## RbClO2 (Cmcm)
r²SCAN results
effective mass of electrons: 1.30 mₑ

## radium nickel nitride (Ra2NiN2) (I4/mmm)
r2SCAN shifted to the HSE06 gap results
refractive index n (λ → ∞): 2.60
optical permittivity ε_opt: 6.76
index of refraction at 589 nm: 3.33
birefringence in the long-wavelength limit: 0.317
birefringence at 589 nm: 0.079
direct absorption onset at α = 1 μm⁻¹: 2.12 eV

## YMgCu10 (Pmmm)
r²SCAN results
mean Bader effective charge QB of Y: 1.75 e
mean Bader effective charge QB of Mg: 1.59 e
mean Bader effective charge QB of Cu: -0.33 e

## intermetallic CaY2Au4In (R-3m)
r²SCAN results
Re εr at 633 nm wavelength: -8.2
imaginary relative permittivity (2nk) at 633 nm: 15